Calculated properties

When PtIrTe6 (R-3) is calculated with r2SCAN+rVV10, the N(E_F) including spin-orbit coupling is 0.35 per eV per atom.
We ran r²SCAN on tetragonal TiRuPtAl (I-4m2) and found that its N(E_F) including spin-orbit coupling is 0.25 per eV per atom and its E_coh with spin-orbit coupling is 5.84 eV atom⁻¹.
When monoclinic Bi4As3Se (Pm) is calculated with r2SCAN+rVV10, the N(E_F) including spin-orbit coupling is 0.33 per eV per atom.
We ran r²SCAN on monoclinic Sc6SnSe5 (C2/m) and found that its N(E_F) including spin-orbit coupling is 0.52 per eV per atom.
When orthorhombic TiRuPt (Amm2) is calculated with r²SCAN, the N(E_F) including spin-orbit coupling is 0.72 per eV per atom and the E_coh with spin-orbit coupling is 6.02 eV atom⁻¹.
When tetragonal Sr2Rh3PtSn4 (P-4m2) is calculated with r²SCAN, the N(E_F) including spin-orbit coupling is 0.72 per eV per atom.
When AlRhIrO6 (P-31c) is calculated with r²SCAN, the N(E_F) including spin-orbit coupling is 0.23 per eV per atom and the E_coh with spin-orbit coupling is 5.08 eV atom⁻¹.
We ran r²SCAN on Ti4GaC2Sb (P-6m2) and found that its N(E_F) including spin-orbit coupling is 0.37 per eV per atom.
We ran r²SCAN on tetragonal BiHfSnO6 (P42nm) and found that its N(E_F) including spin-orbit coupling is 0.20 per eV per atom.
When tetragonal La2Rh4PtSb3 (P-4m2) is calculated with r²SCAN, the N(E_F) including spin-orbit coupling is 0.54 per eV per atom.
We ran r²SCAN on Au2AlBi (R-3m) and found that its N(E_F) including spin-orbit coupling is 0.36 per eV per atom.
When tetragonal V3W2Ru (P4/mmm) is calculated with r²SCAN, the N(E_F) including spin-orbit coupling is 0.55 per eV per atom and the E_coh with spin-orbit coupling is 6.07 eV atom⁻¹.
When monoclinic La6Rh2Ir (P21/c) is calculated with r²SCAN, the N(E_F) including spin-orbit coupling is 1.03 per eV per atom and the E_coh with spin-orbit coupling is 5.04 eV atom⁻¹.
When Sc2CBi (R-3m) is calculated with r²SCAN, the N(E_F) including spin-orbit coupling is 0.29 per eV per atom.
When rhombohedral LaRh2Bi (R-3m) is calculated with r²SCAN, the N(E_F) including spin-orbit coupling is 0.74 per eV per atom.
When orthorhombic FeRhPd2Pt2 (Pmc21) is calculated with r²SCAN, the N(E_F) including spin-orbit coupling is 0.81 per eV per atom.
We ran r²SCAN on Pt8InAl2 (C2/m) and found that its N(E_F) including spin-orbit coupling is 0.57 per eV per atom.
When Nb2CTeS (P3m1) is calculated with r2SCAN+rVV10, the N(E_F) including spin-orbit coupling is 0.20 per eV per atom.
When CsTa2S4 (Pnnm) is calculated with r2SCAN+rVV10, the N(E_F) including spin-orbit coupling is 0.34 per eV per atom.
When tetragonal HfFeCoB2 (I-4m2) is calculated with r²SCAN, the N(E_F) including spin-orbit coupling is 0.50 per eV per atom and the E_coh with spin-orbit coupling is 6.08 eV atom⁻¹.
We ran r2SCAN+rVV10 on monoclinic Ba6P2I3Cl (C2/m) and found that its N(E_F) including spin-orbit coupling is 0.41 per eV per atom.
When monoclinic PtRh3Se8 (C2/m) is calculated with r2SCAN+rVV10, the N(E_F) including spin-orbit coupling is 0.44 per eV per atom.
We ran r²SCAN on rhombohedral AgIn4SnS8 (R3m) and found that its N(E_F) including spin-orbit coupling is 0.19 per eV per atom.
We ran r²SCAN on orthorhombic Cu3SbSe4 (Pmn21) and found that its N(E_F) including spin-orbit coupling is 0.24 per eV per atom.
We ran r²SCAN on Pa2Co4GaP3 (P-4m2) and found that its N(E_F) including spin-orbit coupling is 0.37 per eV per atom.
We ran r2SCAN+rVV10 on Ba2SrBiN (P4/mmm) and found that its N(E_F) including spin-orbit coupling is 0.03 per eV per atom.
When monoclinic Ca2Ir2Zn3Al (Cm) is calculated with r²SCAN, the N(E_F) including spin-orbit coupling is 0.46 per eV per atom and the E_coh with spin-orbit coupling is 3.59 eV atom⁻¹.
We ran r²SCAN on monoclinic Y6AuC3 (P21/m) and found that its N(E_F) including spin-orbit coupling is 0.55 per eV per atom.
We ran r²SCAN on YV6Sn4 (R-3m) and found that its N(E_F) including spin-orbit coupling is 0.41 per eV per atom.
When tetragonal TaNb4Mo3 (P4/mmm) is calculated with r²SCAN, the N(E_F) including spin-orbit coupling is 0.78 per eV per atom.
We ran r2SCAN+rVV10 on Zr2BiTe (P21/c) and found that its N(E_F) including spin-orbit coupling is 0.58 per eV per atom.
When hexagonal Hf2Fe3Zn (P63/mmc) is calculated with r²SCAN, the N(E_F) including spin-orbit coupling is 0.53 per eV per atom and the E_coh with spin-orbit coupling is 4.76 eV atom⁻¹.